1. monoclinic W3MoS4Se4 (Cm), (100) biaxial strain, ε = +1.6%: GFN1-xTB (tight binding) volume 18.5 Å³/atom